With r2SCAN meta-GGA, we obtain for NaZnCdAlSe$_3$S [P1, triclinic] a static k value of 8.
With r2SCAN meta-GGA, we obtain for SrS3 [P-421m] a static k value of 13.
With r2SCAN meta-GGA, we obtain for ZnCd4S3Te2 [P1] (remark: doubtful) a static k value of 10.
With r²SCAN+D3(BJ), we obtain for MgMoN$_2$ [P6$_3$/mmc, hexagonal] (strained +6.75% in shear between [0001] and [11-20]) a static k value of 16.
With GGA-PBEsol, we obtain for LaAuO$_3$ [Ama2, orthorhombic] a static k value of 14.
With r2SCAN meta-GGA, we obtain for BaIn$_2$TeSe$_3$ [C2, monoclinic] (biaxially strained by -3% in the (100) plane) a static k value of 11.
Calculations on CuAl$_2$Se$_3$Br [Cm, monoclinic] (fixed CuAl$_2$Se$_3$I cell) with r2SCAN meta-GGA yield a static k value of 7.
Calculations on ZnAlBS$_4$ [I-4, tetragonal] with GGA-PBEsol yield a static k value of 8.
With r2SCAN meta-GGA, we obtain for Ag$_2$VPO$_6$ [C2/m, monoclinic] (under 2 GPa) a static k value of 16.
With GGA-PBEsol, we obtain for SrZrSeO$_6$ [P312, trigonal] (fixed SrZrTeO$_6$ cell) a static k value of 15.
Calculations on LaYTa$_2$O$_8$ [P2, monoclinic] (biaxially strained by +1.2% in the (001) plane) with GGA-PBEsol yield a static k value of 19.
With r2SCAN meta-GGA, we obtain for ordered Mg$_{0.2}$Zn$_{0.8}$Se$_{0.6}$Te$_{0.4}$ [Cm, monoclinic] (biaxially strained by +2% in the (001) plane) a static k value of 10.